First-principles data

rhombohedral Al2Mo3W3 (space group R32), (10-10)-oriented surface, 8.1 Å thick film by HSE06 → calculated band gap 0.0 eV
tetragonal cadmium silicon phosphide (CdSiP2) (space group I-42d), (110)-oriented surface, 6.0 Å thick film by HISS+SOC → calculated band gap 1.5 eV [experiment: bulk CdSiP2 (I-42d): band gap = 2.2 eV]
monoclinic Pt2SSeSnTe4 (space group Cm) by HSE06 → calculated band gap 0.0 eV
MoRh2 (space group Pnma), (001) surface, 12.3 Å film by HISS → calculated band gap 0.0 eV [experiment: bulk MoRh2 (ε, hexagonal, P63/mmc): band gap = 0 eV (a metal, no gap)]
tetragonal Ac2H4S2Sr (space group I4/mmm), (100)-oriented surface, 4.2 Å thick film by vdW-DF-cx → calculated band gap 2.1 eV
hexagonal PdSbSr (space group P-6m2) by HSE06 → calculated band gap 0.0 eV
monoclinic pentamagnesium digallide (Mg5Ga2) (space group C2/c), (001)-oriented surface, 9.1 Å thick film by HSE06 → calculated band gap 0.0 eV
ScRhAu2 (space group I4/mmm), (100) surface, 7.8 Å film by HSE06 → calculated band gap 0.0 eV
tetragonal Cu2La4O (space group I4/mmm), (100)-oriented surface, 12.3 Å thick film by r²SCAN+rVV10 → calculated band gap 0.0 eV
cubic Ag3Pt (space group Pm-3m), (311)-oriented surface, 4.8 Å thick film by r²SCAN → calculated band gap 0.0 eV
tetragonal MnRh2Ti (space group P4/mmm) by GGA-PBEsol → calculated band gap 0.0 eV
AgAlZr, thin (100)-oriented layer, thickness ≈ 11 Å by HSE06 → calculated band gap 0.0 eV
tetragonal Fe2SnU2 (space group P4/mbm), (100)-oriented surface, 10.8 Å thick film by HISS → calculated band gap 0.0 eV
orthorhombic AlCoTi (space group Cmcm), (001)-oriented surface, 6.0 Å thick film by HSE06 → calculated band gap 0.0 eV
cubic IrNiScY (space group F-43m) by HISS → calculated band gap 0.0 eV
tetragonal CoPSrZn (space group P4/nmm) by HSEsol → calculated band gap 0.0 eV